{"compound": "Au₂SnBi", "space_group": "Pmma, orthorhombic", "method": "r2SCAN", "volume [Å³/atom]": 24.5}
{"compound": "C₃₄H₄₂N₆NiS₄", "space_group": "P1̄, triclinic", "system": "pressurized to 1.5 GPa", "method": "r2SCAN+D3(BJ)", "frequency of the lowest Γ-point optical mode (negative values denote imaginary frequencies) [cm^-1]": 38.14}